Simulation summary

According to DFT (r2SCAN), orthorhombic Au5 In1 Pr3 [Pmn2_1] has a shear elastic modulus of 22 GPa and an elastic modulus of 60 GPa.

According to r²SCAN+rVV10, tetragonal Ag4 Zn3 [I4/mmm] has a magnetic moment of 0.00 Bohr magnetons per atom.